First-principles data

Experiment gives unstrained Ga2O3 (α, corundum, R-3c) a band gap of 5.1 eV. We ran HSE06 on α-Ga2O3 (space group R-3c) (+2% biaxial strain in the (10-10) plane) and found that its calculated band gap is 4.21 eV.

When MgCN2 (space group R-3m) (+1.5% biaxial strain in the (0001) plane) is calculated with HSE06, the calculated band gap is 5.23 eV.

We ran mTASK on CdPb3STe3 (space group R3m, #160) and found that its calculated band gap is 1.19 eV.

We ran DD-r²SCANH on In2AlGaS4 (space group Cm) and found that its calculated band gap is 1.80 eV.

We ran N12-SX on AgLiSe (space group P63/mmc, #194) and found that its calculated band gap is 0.52 eV.

We ran HISS+SOC on Sc2CuAgSe4 (space group I-42m, #121) and found that its calculated band gap is 2.69 eV.

In the lab, MoO3 (Pnma) shows an optical gap of 3.1 eV (α, orthorhombic, powder, 298 K, approximate, UV-Vis diffuse reflectance). We ran r²SCAN+rVV10 on alpha-MoO3 and found that its calculated band gap is 2.32 eV.

When InScO3 (space group R-3, #148) is calculated with GW (G0W0@r²SCAN), the calculated band gap is 4.98 eV.

When LuS2 (space group C2/m, #12) is calculated with r²SCAN, the calculated band gap is 2.20 eV.

We ran HSE06 on GaCaH5 (space group P21, #4) (+1% biaxial strain in the (001) plane) and found that its calculated band gap is 3.33 eV.

We ran r²SCAN on ordered Sc0.5Al0.5YN2 (space group I-4, #82) and found that its calculated band gap is 2.57 eV.

When AlTiH6 (space group R-3, #148) (on the lattice of CrAlH6) is calculated with HSE03 (remark: doubtful: the run may have ended in a false, metastable or unconverged electronic or spin state), the calculated band gap is 0.00 eV.

We ran HSE06 on GaAl2As2Bi (space group I-4m2) and found that its calculated band gap is 0.99 eV.

We ran r²SCAN on TlRbS2 (space group P-6m2, #187) and found that its calculated band gap is 1.60 eV.

When ordered Ba0.25Ca0.75Ge2 (space group R32, #155) is calculated with mBJ, the calculated band gap is 0.00 eV.

We ran LDA on Sc4Se3SCl4 (space group Fmm2, #42) (+2% biaxial strain in the (001) plane) and found that its calculated band gap is 1.43 eV.